Simulation summary

At the r2SCAN level, W substituting for Co at the coincidence interface of Si-terminated CoSi2(111) with Ru(0001) (one solute atom per 0.86 nm², matched at 7:13 surface cells, rotated by 5.2°, Ru strained by 2% and 2%) (remark: not checked against measurements; an idealized interface, with no sites tried inside the Ru; the conductor would break within itself first) shows a free-surface segregation energy from its most stable form, off the lattice sites beside an empty Co site, in bulk CoSi2 (negative if bound) (solute on the Ru fracture surface) of 0.17 eV.